Simulation summary

Au₂B [Pnnm, no. 58] was studied in SCAN+rVV10, where its ΔEf equals 0.43 eV/atom.
Within HSE06 hybrid DFT, NaAu3TiS4 [P-43m] is found to have a theoretical minimum direct band gap of 1.774 eV.